Within EAM (force field), tetragonal Zr₃Co₂Cu (space group P4/mmm, tetragonal) is found to have a G_Hill of 43.32 GPa, a VRH Young's modulus of 116.6 GPa, an elastic constant C11 of 151.9 GPa, an elastic constant C12 of 113.1 GPa, an elastic constant C13 of 113.1 GPa and an elastic constant C33 of 151.1 GPa.
monoclinic C₈H₄N₂ (space group P2₁/c, monoclinic) (P = 0.5 GPa) was studied in HSE06+D3, where its d_max from H to its first coordination shell equals 1.081 Å and its volume change equals -4.041 %.
Within r²SCAN, CaLaMn4Ge4 (space group P4/mmm) (remark: doubtful) is found to have an atomic volume of 19.8 Å³ per atom.
rhombohedral CoNi₃Fe₄ (space group R3m, rhombohedral) was studied in r²SCAN, where its net spin moment equals 1.89 μB/atom.
monoclinic NbPtS₂Te₂ (space group P2/m, monoclinic) was studied in LDA (VWN), where its computed E_gap equals 0.00 eV.
rhombohedral RaPdCl₆ (space group R3̄m, rhombohedral) was studied in r²SCAN, where its a-axis length equals 9.467 Å, its lattice parameter c equals 8.176 Å, its mass density equals 4.280 g/cm³ and its average nearest-neighbor distance ⟨dNN⟩ equals 2.452 Å.
hexagonal Sc₃CoIn₃Ge₂ (space group P6̄2m, hexagonal) was studied in PET-OMat-S (machine-learned potential), where its elastic constant C44 equals 58.36 GPa, its νH equals 0.268, its isotropic aggregate VP equals 4.756 km s⁻¹, its polycrystalline transverse sound velocity equals 2.678 km s⁻¹ and its Debye characteristic temperature from elastic data equals 328.9 K.
Hf3Fe (space group P4/mmm) was studied in MS0, where its mean density of states in a window of roughly ±0.2 eV centred on EF equals 0.962 states/eV per atom, its average electron speed at the Fermi level equals 3.433 10⁵ m/s, its DOS spin polarization near EF equals 7.31 %, its largest atomic spin magnetic moment equals 1.102 Bohr magnetons and its ΔE relative to Cmcm equals -40.41 meV per atom.